Simulation summary

Within HSE, Hg4TeS3 in P-43m (remark: doubtful: it includes the strain energy of another functional's geometry) is found to have an E_mix (ref. HgTe and HgS, both F-43m) of 29.05 meV/atom.